Computed values

[PET-OMat-S (machine-learned potential)] orthorhombic Co1 Ni1 Ru1 [Imm2]: formation energy = 0.12 eV/atom
[DFT-PBE] trigonal Cd6 S1 Se5 [P3m1], strained +1.12% in shear between [0001] and [11-20]: energy relative to the unstrained cell = 0.154 meV/atom, shear stress = 0.143 GPa
[PET-OMat-S (machine-learned potential)] TaCrN2 [Imm2]: shear modulus (Hill average) = 194.4 GPa, Young's modulus (Hill average) = 492.7 GPa, Poisson's ratio (Hill average) = 0.267, longitudinal speed of sound in a polycrystal = 7.355 km/s, transverse speed of sound in a polycrystal = 4.145 km/s, elastic Debye temperature = 646.5 K
[DFT-PBE] Pr2MnPd7P3 [I-4m2]: volume = 17.6 Å³/atom
[DFT (LDA)] FeRhPdAl [Pmmm] (remark: not the ground state; doubtful: it includes the strain energy of another functional's geometry): formation energy = -0.44 eV/atom
[PET-OMat-S (machine-learned potential)] Al3P2As [C222], +0.8% biaxial strain in the (001) plane: volume = 21.9 Å³/atom
[PBE+D3(BJ)] monoclinic Cl4 Ga1 Li1 [C2/m], +3% [010] uniaxial strain: volume = 21.4 Å³/atom
[DFT-PBEsol] tetragonal O6 Pb2 Ru1 Zr1 [P4/mmm] (remark: doubtful: a missing or small moment may come from starting with too little spin, or none): magnetic moment = 0.14 μB/atom